Mo-for-Al substitution at the Σ9 (221)[1-10] STGB of CsCl-type NiAl, substituting on the most open Al site, one solute atom per 0.74 nm² by DFT-r2SCAN (remark: not checked against measurements) → solute binding energy relative to a substitutional site in bulk NiAl, negative if bound -0.45 eV
Ru substituting for Al at the coincidence interface of NiAl(110) with Ru(0001), substituting on the most open Al site, one solute atom per 0.93 nm², matched at 8:15 surface cells, rotated by 30°, Ru strained by -0.2% and -2.2% by DFT-r2SCAN (remark: not checked against measurements; an idealized interface, with no sites tried inside the Ru) → solute binding energy relative to a substitutional site in bulk NiAl, negative if bound -0.18 eV